Computed values

Hf3Se2Te4 (P-3m1) by HSE06+D3(BJ) -> lowest ω_opt(Γ) (< 0 if imaginary) 24.25 cm^-1
AuIn4P2 (C2/m) by WC -> calculated bandgap energy 0.00 eV
ZrPt2Ni (I4/mmm) by HISS -> calculated bandgap energy 0.00 eV
barium manganese arsenide BaMnAs (P4/nmm) by DFT (PBEsol) (remark: doubtful) -> magnetocrystalline anisotropy energy E_MCA (positive favors an easy axis) 0.152 meV atom⁻¹
CrB-type ScSi, 2 GPa by r2SCAN meta-GGA -> DOS near E_F (about ±0.2 eV) 0.478 states/eV per atom, avg. Fermi velocity v_F 4.650 10⁵ m/s
CoPtNi3Al5 (P4mm), P4mm order with 9% unlike pairs by r2SCAN meta-GGA -> mean atomic volume 12.2 Å³/atom
intermetallic Ta5Os (Cmmm) by r2SCAN meta-GGA -> density ρ 17.58 g cm⁻³, mean nearest-neighbour distance 2.788 angstrom, cell parameter a 4.644 angstrom, b-axis length 13.82 angstrom, cell parameter along the c axis 3.223 angstrom, mean distance between the osmium site and the 8 closest atoms 2.792 angstrom
barium iron niobium oxide Ba3FeNb2O9 (P-3m1) by r²SCAN+rVV10 -> calculated bandgap energy 0.00 eV
magnesium copper zinc phosphide Mg3Cu2Zn2P4 (P-3m1), ε = -2.4% along [11-20], all other strain components zero by MVS -> DOS near E_F (about ±0.4 eV) 0.043 states/eV per atom
strontium calcium gallium arsenide Sr2CaGa2As4 (C2/m) by PET-MAD-S 1.6 (machine-learned potential) -> mean atomic volume 25.3 Å³/atom
Ti6C3S2 (C2/m), biaxial ε_∥ = -2%, (100) plane by HSEsol -> DOS near E_F (about ±0.4 eV) 0.346 states/eV per atom, E_strain 10.76 meV atom⁻¹, average in-plane normal stress (+ tensile, − compressive) -6.910 GPa
WPtSe2Te2 (P-3m1) by vdW-DF-C09 -> Poisson's ratio (Hill) 0.259
SrCaAg2AsP (P-3m1), (0001) plane strained biaxially by +3%, remaining dimensions unchanged by N12 -> E_strain 21.77 meV atom⁻¹, average in-plane normal stress (+ tensile, − compressive) 5.038 GPa
intermetallic YScSn6 (P4/mmm) by r2SCAN meta-GGA -> density ρ 6.983 g cm⁻³, mean nearest-neighbour distance 3.247 angstrom, cell parameter a 4.671 angstrom, cell parameter along the c axis 9.222 angstrom, mean distance between the tin site and the 12 closest atoms 3.289 angstrom
intermetallic ScPt5Ga2 (I4/mmm) by r2SCAN meta-GGA -> density ρ 15.76 g cm⁻³, mean nearest-neighbour distance 2.667 angstrom, cell parameter a 4.035 angstrom, cell parameter along the c axis 15.01 angstrom, mean distance between the gallium site and the 12 closest atoms 2.712 angstrom
ZrTa2SiC4 (R3m) by LAK (remark: doubtful: it includes the strain energy of another functional's geometry) -> E_form -0.31 eV atom⁻¹